Calculated properties

Q: What does sX-LDA give for CsNa2Bi (P-3m1, No. 164) (remark: doubtful: the gap is so narrow that the bands may be crossed or inverted)?
A: The theoretical energy gap is 0.0 eV.

Q: What does SevenNet-0 (machine-learned potential) give for the neutral P vacancy (10-fold site) in Ni12P5 (P-1, No. 2) (P-rich environment, 34 atoms per supercell)?
A: The defect formation energy is 2.5 eV.

Q: What does PBEsol+DMFT give for a substitutional Ag impurity at the Mg site in MgTiFe4 (F-43m, No. 216) (1 out of 4)?
A: The largest local d moment surviving at long times in the paramagnet is 1.298 μB and the maximum equal-time d-shell moment is 2.147 μB.

Task: estimate the OFR2 result for a substitutional Ru impurity at the Cu site (site 2 of 3) in Cu2C3S3 (P-1, No. 2) (doped with 12.5% ruthenium).
Answer: density of electronic states g(E) within roughly 0.4 eV on either side of the Fermi level 0.310 states/eV per atom

Task: estimate the MGGAC result for a (001) film of NiSi (around 8 angstroms thick, outermost nickel swapped out for cobalt).
Answer: density of electronic states g(E) within roughly 0.2 eV on either side of the Fermi level 0.365 states/eV per atom

Task: estimate the r2SCAN result for the (11-20) surface of 1T-PdSe2 (P-3m1) (5.6 Å film).
Answer: density of electronic states g(E) within roughly 0.2 eV on either side of the Fermi level 0.414 states/eV per atom

Task: estimate the r2SCAN0+SOC result for orthorhombic BaSiO3.
Answer: theoretical maximum gap around the Fermi energy 7.405 eV and theoretical occupied-unoccupied gap 7.405 eV

Task: estimate the PET-OMat-S+D3(BJ) (machine-learned potential) result for Cs5CuAs2 (R-3m, No. 166) (remark: without LO-TO splitting).
Answer: maximum zone-center phonon frequency (no LO-TO splitting) 248 cm^-1

Q: What does r2SCAN+SOC give for LaZnSi(11-20) surface (P-6m2, No. 187) (4.2 Å thick)?
A: The vacuum work function is 3.4 eV.

Task: estimate the PBEsol result for a (110) film of Au2AgZn (film thickness ~10 Å) (remark: doubtful).
Answer: vacuum work function 4.7 eV

Q: What does B3LYP give for KFeAgF6 (C2, No. 5)?
A: The theoretical maximum gap around the Fermi energy is 3.107 eV, the theoretical occupied-unoccupied gap is 3.107 eV and the largest local spin magnetic moment μ_spin is 4.148 μB.

Task: estimate the MS-B86bl result for Ta9Pd25Si2 (Immm) (middle pair).
Answer: density of electronic states g(E) within roughly 0.4 eV on either side of the Fermi level 0.417 states/eV per atom

Q: What does HSE06 give for Ag2InBS4(100) surface (I-4, No. 82) (11.1 Å thick)?
A: The average nearest-neighbor distance is 2.128 Å, the film thickness measured between the outermost atomic centers is 11.11 Å and the shortest interatomic distance is 1.877 Å.

Q: What does r2SCAN give for a (001) film of BaMgS2 (≈9-Å-thick layer with the outermost Ba substituted by Pb, indices in the ordered crystal's lattice basis)?
A: The CBM depth below vacuum is 3.6 eV.

Task: estimate the r2SCAN result for Y6CoBr10(010) surface (P-1, No. 2) (8.0 Å thick).
Answer: surface energy 0.1 J/m²

Task: estimate the HSE06 result for Sc4TiIn5(110) surface (P4/mmm, No. 123) (4.4 Å thick).
Answer: vacuum work function 3.7 eV